Computed values

1. monoclinic Ag2 Co1 Sc8 (Cm): DFT-r2SCAN Sc 3d projected DOS at the Fermi level (states/eV per Sc atom) 0.73, Co 3d projected DOS at the Fermi level (states/eV per Co atom) 0.31, Ag 4d projected DOS at the Fermi level (states/eV per Ag atom) 0.055
2. trigonal Ag2 Ba3 P4 Zn2 (P-3m1): r2SCAN+rVV10 C11 117 GPa, C12 38.0 GPa, C13 34.9 GPa, C33 105 GPa, C44 35.2 GPa, C14 -2.5 GPa
3. orthorhombic Mn3 Zn11 (Immm): DFT-r2SCAN (remark: metallic, and in good metals electrons carry most of the heat) B/G 1.69, P-wave velocity VP 4.70 km s⁻¹, vt 2.70 km s⁻¹, mean sound velocity vm 3.00 km s⁻¹, θD 365 K, minimal lattice thermal conductivity (k_min) 0.94 W m-1 K-1
4. orthorhombic La6 Rh1 Zn5 (Immm): DFT-r2SCAN average QTAIM atomic volume of La 24.7 Å³, average QTAIM atomic volume of Rh 29.5 Å³, average QTAIM atomic volume of Zn 26.4 Å³
5. monoclinic C7H6AgClO3 (C2/c): r2SCAN+rVV10 principal EFG component Vzz at the Ag site -19.0 ×10²¹ V/m², asymmetry parameter of the electric field gradient at Ag 0.18, principal EFG component Vzz at the Cl site 34.9 ×10²¹ V/m², asymmetry parameter of the electric field gradient at Cl 0.17, Cl quadrupolar coupling magnitude 69.0 MHz, position of the highest-frequency peak in the chlorine NQR spectrum 34.7 MHz
6. Y3Sn5Bi2 (Cmmm): r2SCAN+rVV10 average Bader charge of Y 1.54 e, average Bader charge of Sn -0.69 e, average Bader charge of Bi -0.58 e
7. RbInSiO4 (P31c): r2SCAN + SOC spin-orbit-induced spin splitting in the valence band 0.00 meV, spin-orbit-induced spin splitting in the conduction band 0.00 meV
8. orthorhombic Ba2 O1 Te1 (Cmcm): r2SCAN+rVV10 C44 6.9 GPa, C55 20.9 GPa, C66 30.2 GPa
9. monoclinic Cr1 Ge2 Li1 O6 (C2/c): r2SCAN+U C44 59.5 GPa, C55 73.6 GPa, C66 77.3 GPa, C15 20.0 GPa, C25 -5.9 GPa, C35 -2.4 GPa
10. tetragonal Al2 Pd5 U1 (I4/mmm): DFT-r2SCAN n(Al 3p) per atom summed over filled states 2.2, occupied Al 3p band center relative to the Fermi level -4.17 eV
11. monoclinic Al1 Fe1 Li2 O4 (Pc): r2SCAN+U shifted to the HSE06 gap refractive index at 589 nm for light polarized nearly perpendicular to the ab plane 1.76, refractive index nb at 589 nm 1.78, 589 nm refractive index along an indicatrix axis inclined at 3° to a 1.78
12. SrZrAs2 (R-3m): r2SCAN+rVV10 Sr 4d projected DOS at the Fermi level (states/eV per Sr atom) 0.085, Zr 4d projected DOS at the Fermi level (states/eV per Zr atom) 0.17, As 4s projected DOS at the Fermi level (states/eV per As atom) 0.001, As 4p projected DOS at the Fermi level (states/eV per As atom) 0.095
13. triclinic C16H16ClNO2 (P-1): r2SCAN+rVV10 formation enthalpy -0.14 eV/atom
14. monoclinic Fe2 Rh1 Sc8 (C2/m): DFT-r2SCAN average Bader charge of Sc 1.13 e, average Bader charge of Fe -2.96 e, average Bader charge of Rh -3.14 e
15. AgBiSnS3 (P21/m): r2SCAN+rVV10 principal EFG component Vzz at the Sn site 6.49 ×10²¹ V/m², asymmetry parameter of the electric field gradient at Sn 0.17
16. cubic Fr2 I6 K1 Lu1 (Fm-3m): r2SCAN+rVV10 volume per atom 48.0 Å^3/atom